{"formula": "tetragonal Mo5Ge3", "sg": "I4/mcm, No. 140", "xc": "LDA", "calculated band gap [eV]": 0.0, "measured": "band gap 0 eV (metallic, no gap)"}
{"formula": "orthorhombic CoIr2Y2", "sg": "Immm, No. 71", "xc": "PBEsol", "lattice constant a [Å]": 4.096, "lattice constant b [Å]": 5.464, "lattice constant c [Å]": 8.369, "density [g/cm³]": 11.02, "mean distance to the nearest neighbour [Å]": 2.635, "shortest distance from Y to its first shell of neighbours [Å]": 2.871}
{"formula": "monoclinic C10H8BrN3O2", "sg": "P21/m, No. 11", "case": "-1% biaxial strain in the (001) plane", "xc": "r2SCAN+D3(BJ)", "longest distance from N to its first shell of neighbours [Å]": 1.432}
{"formula": "triclinic Si6H16O4P2", "sg": "P-1, No. 2", "xc": "rVV10", "remark": "doubtful", "hole mass (harmonic mean over directions) [m_e]": 1.921}
{"formula": "tetragonal SnPt5Sb", "sg": "P4/mmm, No. 123", "xc": "HSE06", "calculated band gap [eV]": 0.0}
{"formula": "tetragonal Zn2MnBa2As2O2", "sg": "I4/mmm, No. 139", "case": "spins alternating (110) planes", "xc": "r2SCAN", "remark": "doubtful: it includes the strain energy of another functional's geometry", "energy relative to the ferromagnetic start [meV per Mn atom]": 8.17}
{"formula": "tetragonal Tl3Co2Mn", "sg": "P4/mmm, No. 123", "xc": "MACE-MPA-0 (machine-learned potential)", "elastic constant C44 [GPa]": 28.35, "Poisson's ratio (Hill average)": 0.394, "longitudinal speed of sound in a polycrystal [km/s]": 2.991, "transverse speed of sound in a polycrystal [km/s]": 1.253, "elastic Debye temperature [K]": 162.0}
{"formula": "monoclinic C26H16Se2", "sg": "P21/c, No. 14", "xc": "rVV10", "lowest optical phonon at the zone centre (negative if imaginary) [cm⁻¹]": 41.39}
{"formula": "tetragonal AgAuEr", "sg": "I4mm, No. 107", "xc": "PBEsol+SOC", "calculated band gap [eV]": 0.0}
{"formula": "tetragonal Mg2GeTe4", "sg": "I-42m, No. 121", "xc": "WC", "remark": "doubtful: the differences between the cells may be largely numerical noise or rounding", "elastic constant C44 [GPa]": 12.01}
{"formula": "rhombohedral NiBaC2O6", "sg": "R-3m, No. 166", "xc": "PBEsol", "remark": "not the ground state", "energy of formation [eV per atom]": -1.7}
{"formula": "ZrSn2PtSe8", "sg": "P2/m", "case": "at 3 GPa", "xc": "HSE06+D3", "volume [Å³ per atom]": 23}